We ran harmonic transition-state theory on optB88-vdW//rev-vdW-DF2 on *CH3C(O)2CHC(CH)O → *CH3C(O)2CHC(C)O + *H over Ru(10-11) (remark: the same calculation in rev-vdW-DF2 missed its lab check on barriers) and found that its log10(kf/s⁻¹) at 200 °C is 8.8, its log10(kf/s⁻¹) at 300 °C is 9.6, its log10(kf/s⁻¹) at 400 °C is 10.2 and its log10 of the site-normalized backward rate constant in s⁻¹ at unit coverages, 300 °C is 5.0.

When the initial uptake of bis(ethylcyclopentadienyl)ruthenium after the inhibitor aniline (100 Pa; a full layer wherever it stays) on model Cu native oxide (Cu2O(100), [μ-OH] = 5.6 nm⁻²) vs. model SiOCH (methylated a-SiO2, [Si-CH3] = 2.8 nm⁻², [OH] = 1.4 nm⁻²) (p_precursor = 10 Pa) is calculated with transition-state theory on r²SCAN+rVV10 (no better than guessing on published processes) (remark: this method missed its lab check on sticking probabilities; first steps on ideal surfaces, not a film's selectivity; one patch of a glass that a learned potential made; the limits are for a further step that takes 1 s or no time; the slab may have a lower form; this approach missed its lab check on selectivity; uptake on SiOCH is rough; uptake on oxidised Cu is rough), the lower limit of the base-10 logarithm of the rate of uptake on oxidised Cu relative to that on SiOCH at 150 °C is -20.0 and the upper limit of log10 of the uptake rate on oxidised Cu over that on SiOCH at 150 °C is -16.1.

We ran r²SCAN-D4//ωB97X-D3(BJ) on the gas-phase dissociative ionization e⁻ + Se(CF3)Cl → SeCl + CF3⁺ + 2 e⁻ (remark: not checked against measurements) and found that its thermochemical threshold at 0 K is 11.49 eV.

We ran HSE06 on r²SCAN geometries on a Zn atom (bonded to 4 O; 3.31 Å from the defect) at an O vacancy holding one H (charge +1; as H on metal; the missing O was bonded to 2 Ga and 2 Zn; nearest metals Ga at 1.9 Å, Zn at 2.1 Å, Zn at 2.5 Å, Ga at 3.0 Å and Zn at 3.1 Å) in amorphous In-Ga-Zn oxide (In:Ga:Zn = 1:3:6) (remark: such values missed their lab check; a learned potential made the glass) and found that its C_Q(⁶⁷Zn) is 25.5 MHz.

When atomic H adsorbed on bare Au(111) (coverage 0.86 per nm²) is calculated with r²SCAN+rVV10 (remark: this method missed its lab check; the real surface's reconstruction is left out), the adsorption energy, negative when adsorption is favourable is -2.26 eV and the energy of adsorption from half an isolated H2 molecule is 0.07 eV.

We ran ωB97X-D3(BJ) on gaseous Hf(OiPr)2⁻ (doublet, anion of: diisopropoxohafnium) and found that its Hirshfeld charge of the hafnium atom is -0.16 e, its Hirshfeld charge on each isopropoxo ligand is -0.42 e, its Hf Hirshfeld spin population is 0.99 and its Hirshfeld spin population on each isopropoxo ligand is 0.01.

When LiTaO3 (space group R3c, rhombohedral) (LiNbO3 structure, under uniaxial compressive stress along [2-1-10]) is calculated with DFT-r2SCAN, the lateral strain ε_lat parallel to [01-10] at 0.8% axial shortening is 0.1 %, the lateral strain ε_lat parallel to [01-10] at 2% axial shortening is 0.3 %, the lateral strain ε_lat parallel to [01-10] at 4% axial shortening is 0.8 %, the lateral strain ε_lat parallel to [01-10] at 6% axial shortening is 1.3 %, the lateral strain ε_lat parallel to [01-10] at 8% axial shortening is 1.9 % and the lateral strain ε_lat parallel to [01-10] at 10% axial shortening is 2.7 %.

When a freestanding 0.45-nm-diameter nanowire oriented along the [110] direction of Ir (space group Fm-3m, cubic) (3 atoms/cell) is calculated with DFT-r2SCAN, the fraction of bulk bonds broken in the ideal cut (bond cutoff 3.27 Å) is 56 % and the ratio of undercoordinated to total atoms Nuc/N_tot for the ideal bulk truncation is 100 %.